Calculated properties

GAM run on Ru₇Co₃ [#187] (remark: doubtful: it includes the strain energy of another functional's geometry) finished: enthalpy of formation = 0.14 eV per atom
DFT-PBEsol run on BaMgZn2 [R-3m] finished: bulk modulus K = 33 GPa
DFT-r2SCAN run on KScSeTe [#160], neutral Se vacancy, supercell of 28 atoms (remark: doubtful: the moment doesn't fit the electron count, so bands are partly filled on this k-mesh) finished: total spin moment per cell = 1.553 μB, largest local spin magnetic moment μ_spin = 0.140 μB
DFT-PBEsol run on Ga₃Bi [#194] finished: enthalpy of formation = 0.05 eV per atom
DD-r2SCANH run on discandium trisulfide [#15], Te on the S site (site 1 of 2), substitution level 1/30 finished: calculated largest energy gap near the Fermi level = 1.732 eV, calculated electronic gap between occupied and empty levels = 1.732 eV [observed: undoped Sc2S3 (Fddd): band gap 2.8 eV]
DFT-HSE06 run on elemental rubidium [#139], (001) face, film 21.3 angstroms in thickness finished: calculated Eg = 0.00 eV [observed: bulk Rb (phase not stated): band gap 0 eV (a metal, no gap)]
DFT (LDA) run on Cs₂Li₃GaO₄ [#72] finished: calculated largest energy gap near the Fermi level = 3.802 eV, calculated electronic gap between occupied and empty levels = 3.802 eV
DFT-HSE06 run on TaCuZn2 [P4mm], (110) surface, 7.9 Å film finished: DOS near EF (about ±0.2 eV) = 0.368 states/eV per atom
r2SCAN+rVV10 run on L10 VRh, (101) face, film 4.3 angstroms in thickness (remark: doubtful: the cells may differ in a second way, such as a distortion that only some of them made, so their differences needn't come from the stated change) finished: DOS near EF (about ±0.2 eV) = 1.641 states/eV per atom
PBEsol+DMFT run on CaCu₃Sn₄O₁₂ [#204], neutral O vacancy, supercell of 40 atoms finished: maximum long-time d-shell magnetic moment in the paramagnetic phase = 0.868 μB, max. instantaneous d moment = 0.950 μB
DFT-HSE06 run on Sr₅O₄ [#87], (100) face, film 8.2 angstroms in thickness finished: ionization energy = 1.47 eV
DFT-PBEsol run on Ca₄Zn₂N₂BiSb [#6] finished: S-wave velocity of the polycrystalline material = 2.494 km s⁻¹, Debye temperature from elastic constants = 296.1 K
BEEF-vdW run on Bi₄Sb₂SeTe₈ [#8], 2D sheet, number of layers: 1 (remark: doubtful) finished: ionization energy = 5.50 eV
r2SCAN+D3(BJ) run on LiScPdSn [#216], (110) face, film 6.8 angstroms in thickness finished: work function φ = 2.89 eV
DFT (LDA) run on ordered Mg₀.₂₅Cd₀.₂₅Zn₀.₅Te [#6] finished: calculated largest energy gap near the Fermi level = 0.897 eV, calculated electronic gap between occupied and empty levels = 0.897 eV
DFT-HSE06 run on Ca₂AuNi₃Ge₄ [#115], neutral Au-on-Ni antisite defect (5-fold site), supercell of 30 atoms finished: DOS near EF (about ±0.4 eV) = 0.355 states/eV per atom
DFT-r2SCAN run on MgTiNb₂O₈ [#5], neutral Nb vacancy (4-fold site), supercell of 24 atoms (remark: doubtful) finished: largest local spin magnetic moment μ_spin = 1.177 μB
DSH run on orthorhombic beryllium silicon nitride [#33], vanadium on the Si site, substitution level 1/8 finished: calculated largest energy gap near the Fermi level = 5.045 eV, calculated electronic gap between occupied and empty levels = 5.045 eV, total spin moment per cell = 1 μB, largest local spin magnetic moment μ_spin = 0.859 μB
DFT-HSE06 run on NbSeO₅ [#1], neutral O vacancy (site 10 of 10), supercell of 28 atoms finished: calculated largest energy gap near the Fermi level = 4.055 eV, calculated electronic gap between occupied and empty levels = 4.055 eV
DFT-r2SCAN run on ordered AlP₀.₁₂₅As₀.₆₂₅Sb₀.₂₅ [#8], Mg on the Al site (site 3 of 8), substitution level 1/24 finished: lattice parameter along the a axis = 7.057 Å, length of lattice vector b = 4.080 Å, lattice parameter c = 27.05 Å, mean distance between the dopant and its 4 nearest neighbours = 2.585 Å, relative change in volume per atom = 0.516 %
r2SCAN+rVV10 run on TiNb₃S₈ [#164] (remark: doubtful: it includes the strain energy of another functional's geometry) finished: enthalpy of formation = -1.30 eV per atom
DFT-PBEsol run on Sc₃PTe [#11], Se on the Te site, substitution level 1/6 (remark: doubtful: it relaxed to a cell whose proportions differ from the given one's by over 8%) finished: DOS near EF (about ±0.4 eV) = 0.809 states/eV per atom
DFT-r2SCAN run on Sr2CaP4 [Fdd2], (010) surface, 8.6 Å film finished: calculated Eg = 1.27 eV
r2SCAN+SOC run on Nb₅W₃ [#123], (110) face, film 11.4 angstroms in thickness finished: DOS near EF (about ±0.2 eV) = 0.896 states/eV per atom